Computed values

DFT-HSE06 run on c-Si, Fe(Si) center finished: d_NN(Fe–Si) at q = +1 = 2.40 angstrom, distance of the Fe atom from the lattice site, charge +1 = 0.02 angstrom